MACE-MPA-0 (machine-learned potential) predicts that Mn5Si (space group P4/mmm, #123) has a mean atomic volume of 10.8 Å3/atom.
DFT-HSE06 predicts that the point defect V_{Nb}^0 (site 4 of 4) in As3Nb4P3Ta2 (space group Cm, #8) (cell size N_atoms = 36) has a density of states within about 0.4 eV of the Fermi energy of 0.271 states/eV per atom.
PET-OMAD-S (machine-learned potential) gives GeSi2 (space group P43212, #96) a heat of formation of 0.15 eV/atom.
HISS gives Ga3AlNAs3 (space group Pmm2) a calculated largest spacing between adjacent energy levels near the Fermi level of 1.004 eV and a calculated energy separation between the highest filled and lowest empty states of 1.004 eV.
HISS predicts that the (010) surface of Ca2Cu2Sn (space group C2/c) (11.2 Å film) has a density of states within about 0.2 eV of the Fermi energy of 0.251 states/eV per atom.
vdW-DF-C09 predicts that the point defect V_{Ta}^0 (15-fold site) in Ga2NTa4 (space group Pbam, #55) (cell size N_atoms = 28) has a density of states within about 0.4 eV of the Fermi energy of 0.453 states/eV per atom.
DFT-PBEsol gives the (11-20) face of F6GaNiTl (space group P312, #149) (5.2 Å thick film) a CBM depth below vacuum of 4.56 eV.
MACE-MPA-0 (machine-learned potential) predicts that Hf3MnSc3Se2 (space group P-62m, #189) (remark: doubtful: it relaxed to a cell whose proportions differ from the given one's by over 8%) has a mean atomic volume of 19.5 Å3/atom.
r2SCAN+D3(BJ)-ATM+SOC gives the (110) face of Au5Pt4 (space group I4/mmm, #139) (12.1 Å thick film) (remark: doubtful: it includes the strain energy of another functional's geometry) a surface energy γ of 2.04 J/m^2.
rVV10 gives ZrSnSe4 (space group P21/m) (remark: without LO-TO splitting) a top zone-centre optical mode of 234 cm^-1.
DFT-PBEsol gives a (110) slab of AuCaLaPd (~10 Å thick, outermost Au replaced by Cu) a ⟨d_NN⟩ of 2.867 Å, a vertical distance between the top and bottom atoms of 7.853 Å and a substituent–host NN distance in the slab of 2.831 Å.
DFT-PBEsol gives the (001) face of MgS2 (space group Pa-3, #205) (6.1 Å thick film) a calculated E_gap of 2.24 eV.